LaYIrO5 (Pmmn) | DFT-r2SCAN | net magnetic moment μ 0.05 μ_B/atom
Bi2MgHfO8 (Imm2) | G0W0@r2SCAN (with r2SCAN's spin-orbit coupling added) | theoretical min. direct gap (G0W0, incl. SOC) 1.45 eV | theoretical ΔE_g (direct minus fundamental, SOC-corrected G0W0) 0.00 eV
LiMnMoO4F (Cc) | DFT-r2SCAN | bulk modulus B 63 GPa
Mn4 Nb3 Sb4 Zr1 (P-43m) | DFT-PBEsol | elastic shear modulus 69 GPa | elastic modulus 178 GPa
Cu2Ga2TaSe5 (P1) | r2SCAN+rVV10 | maximum magnetic moment on an individual atom 0.06 μB | magnetization 0.01 T | magnitude of the spin polarisation P at the Fermi energy 1 %
Nb3B (Cmcm) | DFT-r2SCAN | average volume per atom 15.1 A^3/atom
Al2 Cu1 O6 Sb1 (I41/amd) | r2SCAN+rVV10 | formation enthalpy -2.12 eV/atom
Nb2 O7 Si1 (P21), no spin | r2SCAN+rVV10 | average volume per atom 13.2 A^3/atom
Ag1 Nb1 S4 Si1 (R-3m) | r2SCAN+rVV10 | D_calc 4.65 g/cm3 | E_compound − E_competing phases 118 meV/atom | cohesive energy 4.61 eV/atom | total DOS at the Fermi energy 0.34 per eV per atom
Au7 Bi1 Cr1 (Pm) | DFT-r2SCAN | maximum magnetic moment on an individual atom 3.82 μB | magnetization 0.00 T | magnitude of the spin polarisation P at the Fermi energy 2 % | min(E_non-FM) − E_FM -56 meV per magnetic atom
Mg2CdBi2 (P2/m) | r2SCAN+rVV10 | D_calc 6.91 g/cm3 | E_compound − E_competing phases 20 meV/atom | cohesive energy 2.20 eV/atom | total DOS at the Fermi energy 0.10 per eV per atom
FeAlO3 (Pna21) | r2SCAN+U | theoretical bandgap energy 2.60 eV
Cs2FeVSe4 (P4222) | r2SCAN+rVV10 | D_calc 4.67 g/cm3 | E_compound − E_competing phases 55 meV/atom | cohesive energy 3.86 eV/atom
C1 Mo1 Ta1 (P4/nmm), no spin | DFT-r2SCAN | average volume per atom 12.8 A^3/atom
Ba2 Sb2 Te5 (P21/c) | DFT-r2SCAN | D_calc 5.55 g/cm3 | E_compound − E_competing phases 9 meV/atom | cohesive energy 3.28 eV/atom
rhombohedral Al4C3 (R-3m) | derived from diffusion Monte Carlo on cohesion (with LDA's fixed nodes) and from the RPA on formation and cohesion (on r2SCAN's orbitals) | RPA underestimate of E_coh 0.31 eV/atom
InOsO4 (Pnc2) | DFT-r2SCAN | D_calc 8.73 g/cm3 | E_compound − E_competing phases 22 meV/atom | cohesive energy 5.03 eV/atom
LiCuO2 (Fd-3m), start: HSE06 | spin-polarised G0W0@HSE06 (with r2SCAN+U's spin-orbit coupling added) | HSE06+G0W0 band gap with spin-orbit coupling 2.67 eV | conduction-band-edge exchange splitting ΔE_ex (G₀W₀/HSE06 + SOC) 4.13 eV | energy of the lowest unoccupied d state above the CBM (G0W0 on HSE06, with SOC) 0.00 eV
B4 Fe2 Ta1 (Immm) | DFT-r2SCAN | magnetisation μ_0M computed with the r²SCAN functional 0.00 T
B6 Be3 C2(01-18) slab (R-3c) | DFT-r2SCAN (remark: perhaps lowered by a distortion) | surface energy per unit area 0.23 J/m2
Sc2ZrO5 (P21/c), no spin | r2SCAN+rVV10 | theoretical bandgap energy 4.34 eV
B1 P5 Si3 (Cm) | r2SCAN+rVV10 | D_calc 2.38 g/cm3 | E_compound − E_competing phases 61 meV/atom | cohesive energy 4.46 eV/atom
Ge1 O6 Tc2 (P42/mnm) | r2SCANh | theoretical smallest valence-to-conduction band separation at the same k-point 2.23 eV | D_calc 6.47 g/cm3 | E_compound − E_competing phases 10 meV/atom
K2Ba4Fe4Sn3O17 (R32) | DFT-HSE06 | theoretical smallest valence-to-conduction band separation at the same k-point 2.86 eV | D_calc 4.93 g/cm3 | E_compound − E_competing phases 61 meV/atom
B1 Be1 Nb1(10-13) slab (P-6m2) | DFT-r2SCAN | surface energy per unit area 3.85 J/m2
NiSO4·H2O (C2/c) | r2SCAN+rVV10 | formation enthalpy -1.37 eV/atom
Be2 Fe1 Mo2 (P4/mbm) | DFT-r2SCAN | D_calc 7.62 g/cm3 | E_compound − E_competing phases 100 meV/atom | cohesive energy 4.81 eV/atom | total DOS at the Fermi energy 0.39 per eV per atom
cubic SrF2(110) slab (Fm-3m) | DFT-r2SCAN | surface energy per unit area 0.59 J/m2; vs experimental value: SrF2 (fluorite, Fm-3m): surface energy 0.42 J/m² (controlled cleavage)
Cr3 Fe3 P1 Si2 (P-62m) | DFT-r2SCAN | maximum magnetic moment on an individual atom 2.72 μB | magnetization 0.00 T | magnitude of the spin polarisation P at the Fermi energy 0.00 %
Cr2 Ga1 N2 Ti1 (P63/mmc), double counting: fixed, bands: r2scan, kelvin: 600 | r2SCAN+DMFT at 600 K with a fixed double counting, paramagnetic | E_g (DMFT, paramagnetic) 0.0 eV | max. long-lived local moment m_z (DMFT, PM phase) 1.34 μB | largest equal-time local moment along one axis in DMFT 2.32 μB
Bi2 S3 (R-3m) | r2SCAN+rVV10 | D_calc 6.53 g/cm3 | cohesive energy 3.28 eV/atom; vs experimental value: Bi2 S3 (Pnma): density 7 g/cm³, cohesive energy 1393.7 kJ/mol (298 K, standard enthalpy of atomisation)
Ca2 H6 Sr1 (Pnma) | DFT-r2SCAN | bulk modulus B 45 GPa